DFT results

When one CO2 molecule in compacted SiO2 glass (at one cell's bottleneck, in a ring of 9 Si and 9 O atoms, centred 1.87 Å from the nearest atom of the undisturbed glass, closest contact O to O 2.25 Å) is calculated with PBE0-D3(BJ) on r2SCAN+rVV10 geometries (remark: not checked against measurements; the glass is a bond-switching model), the bottleneck energy of the easiest permeation path through the glass, relative to the permeant in vacuum is 2.68 eV and the energy barrier for diffusion along the easiest path through the glass (highest point minus lowest-energy site) is 2.26 eV.